AuBS2 (#4) by DFT-r2SCAN => effective mass of electrons 0.61 m0
Bi2Se2Te (#160), nanosheet, 1 layer by rVV10 => effective mass of electrons 0.10 m0